At the r²SCAN level, a (112)-oriented scheelite-type MoBaO4 surface (No. 88) shows a surface energy of 0.51 J/m2. At the r²SCAN level, InZnAsSe (No. 160) shows a net magnetic moment of 0.00 μB/atom. According to DD-r2SCANH with spin-orbit coupling, SbN9 (No. 2) has a computed band gap of 4.16 eV. According to a fit to the RPA's screening (on r2SCAN's bands), MgSb2Se4 (C2/m) has an inverse range of the screening of 1.18 Å⁻¹. At the the study of doping limits (r2SCAN, against HSE06's band edges) level, w-AlN shows a p-type doping limit above the valence-band top of 0.23 eV and a n-type doping limit below the conduction-band bottom of -0.21 eV. According to r²SCAN, ZrLa2N3 (No. 71) has a bulk modulus of 150 GPa. At the r²SCAN level, a (10-13)-oriented GaZr4N2 surface (No. 194) shows a work function of 3.78 eV. According to r2SCAN+rVV10, Cd3In2S6 (P3m1) has a bulk modulus of 68 GPa.